DFT results

Mg₂CdHgTe₄ in Cm, No. 8 ((010) in-plane biaxial strain of -1%) was studied in DFT-PBE, where its lattice constant a equals 15.27 Å, its lattice constant b equals 4.704 Å, its lattice constant c equals 7.941 Å, its density equals 5.161 g/cm³, its mean distance to the nearest neighbour equals 2.817 Å and its shortest distance from Hg to its first shell of neighbours equals 2.869 Å.
A 2D sheet of SnSb₂Te₄ was studied in DFT-PBE, where its lattice constant a equals 4.359 Å, its mean distance to the nearest neighbour equals 3.078 Å, its height between the outermost atoms equals 11.13 Å, its shortest distance from Te to its first shell of neighbours equals 3.014 Å and its longest distance from Te to its first shell of neighbours equals 3.208 Å.